First-principles data

At the transition-state theory on optB88-vdW//r2SCAN+rVV10 (no better than guessing on published processes) level, the initial uptake of bis(2,4-dimethylpentadienyl)ruthenium after the inhibitor (dimethylamino)trimethylsilane (100 Pa; a layer with a one-molecule gap in each cell wherever it stays, which leaves SiOCH with none) on clean Ru(0001) vs. methylated amorphous SiO$_2$ as a proxy for SiOCH, with Si-CH$_3$ and OH densities of 2.8 and 1.4 nm⁻² (at 10 Pa precursor) (remark: r2SCAN+rVV10 missed its lab check on sticking probabilities; first steps on ideal surfaces, not a film's selectivity; one patch of a glass that a learned potential made; the slab may have a lower form; this approach missed its lab check on selectivity; uptake on Ru(0001) may be too high; uptake on SiOCH may be too low) shows a log10 of the uptake rate on Ru(0001) over that on SiOCH (150 °C) of 7.7, a log10 of the uptake rate on Ru(0001) over that on SiOCH (250 °C) of 7.0 and a log10 of the uptake rate on Ru(0001) over that on SiOCH (350 °C) of 6.6.